Calculated properties

Calculations on HfZr3CN3 (Pm-3m) with r²SCAN yield an Im ε_inter at ħω = 0.5 eV of 78, an Im ε_inter at ħω = 0.75 eV of 17, an Im ε_inter at ħω = 1 eV of 5.8, an Im ε_inter at ħω = 1.25 eV of 3.3, an Im ε_inter at ħω = 1.5 eV of 3.0 and an Im ε_inter at ħω = 2 eV of 1.9.
With r2SCAN+rVV10, we obtain for Ba3SbP (P2_1/c, No. 14) an elastic stiffness constant C11 of 64.0 GPa, an elastic stiffness constant C12 of 18.8 GPa, an elastic stiffness constant C13 of 16.8 GPa, an elastic stiffness constant C22 of 51.2 GPa, an elastic stiffness constant C23 of 23.3 GPa and an elastic stiffness constant C33 of 35.3 GPa.
With r2SCAN+rVV10 shifted to the HSE06 gap, we obtain for RbSb (P2_12_12_1, No. 19) a computed onset energy in excess of the band gap Eg of 0.03 eV, a photon energy at which the direct absorption coefficient reaches 10 μm⁻¹ of 1.92 eV, a direct contribution to the absorption coefficient at 589 nm of 13 per μm and a maximum theoretical PV efficiency for a 0.5-micrometer-thick absorber (direct absorption only) of 31.7 %.
With r²SCAN, we obtain for Zr5Ru4Zn (P4/mmm, No. 123) an Im ε_inter at ħω = 0.5 eV of 62, an Im ε_inter at ħω = 0.75 eV of 48, an Im ε_inter at ħω = 1 eV of 36, an Im ε_inter at ħω = 1.25 eV of 29, an Im ε_inter at ħω = 1.5 eV of 31 and an Im ε_inter at ħω = 2 eV of 24.
Calculations on A15 V3Au with r²SCAN yield a V–V nearest-neighbor distance of 2.44 Å and a NN V–Au separation of 2.73 Å.
With r²SCAN, we obtain for Ca2RhHfO6 (P2_1/c, No. 14) an EFG Vzz (Ca) of -2.12 ×10²¹ V/m², an asymmetry parameter η of the Ca EFG tensor of 0.22, a magnitude of e²qQ/h at the Ca site of 2.09 MHz, a Ca NQR frequency ν_NQR (highest line) of 0.445 MHz, an EFG Vzz (Rh) of -15.2 ×10²¹ V/m² and an asymmetry parameter η of the Rh EFG tensor of 0.19.
With r²SCAN, we obtain for Ca3Ag2Si4 (C2/m, No. 12) a Ca 3d contribution to N(EF) in states per eV per Ca atom of 0.39, an Ag 4d contribution to N(EF) in states per eV per Ag atom of 0.064 and a Si 3p contribution to N(EF) in states per eV per Si atom of 0.41.
With r2SCAN+rVV10, we obtain for C10H10N4O4S2 (P21/c) a volume per atom of 9.6 Å^3/atom.
With r²SCAN, we obtain for Y2FeZnC (P4/mmm, No. 123) an average Bader volume per Y atom of 15.9 Å³, an average Bader volume per Fe atom of 18.0 Å³, an average Bader volume per Zn atom of 27.5 Å³ and an average Bader volume per C atom of 14.5 Å³.
Calculations on MgNiP2O7 (P-1, No. 2) with r2SCAN+U yield an elastic stiffness constant C45 of -16.2 GPa, an elastic stiffness constant C46 of 3.3 GPa and an elastic stiffness constant C56 of -4.6 GPa.
Calculations on Cu2MnGaSe4 (I-42m, No. 121) with r²SCAN yield a slope of ln(magnetic moment) vs. ln(volume) of 0.49 and a hydrostatic bulk modulus of 65.2 GPa.
With r2SCAN+rVV10, we obtain for Pt3Au3Te8 (R-3m) an average Bader volume per Pt atom of 21.0 Å³, an average Bader volume per Au atom of 27.2 Å³ and an average Bader volume per Te atom of 28.7 Å³.